| formula | space group | case | method | result |
|---|---|---|---|---|
| Zn4S2TeSe | P2221 | 2 + 2 superlattice | GGA-PBEsol | effective mass of electrons 0.12 m₀ |
| Al2YLaO6 | P4/mmm | 1 + 1 superlattice | r²SCAN | median optical transition energy 9.389 eV |
| ordered MnAl0.5In0.5 | P4/mmm | - | PET-OMat-S (machine-learned potential) | ΔE_f 0.01 eV/atom |
| MoCrNbTaC2 | P3m1 | 1 + 1 superlattice | GGA-PBEsol | ΔE_f -0.34 eV/atom |